Within rev-vdW-DF2, Ga1 In3 S1 Se2 Te1 in P2/m is found to have a mixing energy relative to Ga₄TeSe₂S and In₄TeSe₂S in the P2/m structure of 25.11 meV atom⁻¹.